Calculated properties

According to r2SCAN, the InBi/4H-SiC (000-1) interface has an interface energy of 2.13 J/m².
At the r2SCAN level, the VPd2/β-Ga2O3 (100) interface shows an interface energy of 0.75 J/m².
According to r2SCAN, the CoSi/Si (001) interface, with Ti segregated at the interface has an interface energy of 1.22 J/m².
At the r2SCAN level, the VIr/O-terminated diamond (110) interface shows an interface energy of -2.39 J/m².
According to r2SCAN, TaSi2 on BeTe(110) has an interface energy of 1.53 J/m².
According to r2SCAN, the Zr5Ge3/AlGaN2 (0001) interface has an interface energy of 1.04 J/m².
At the r2SCAN level, the NiSi/Si (110) interface, with Sr segregated at the interface shows an interface energy of 1.06 J/m².
According to r2SCAN, Hf2Si on 6H-SiC(000-1) has an interface energy of 1.60 J/m².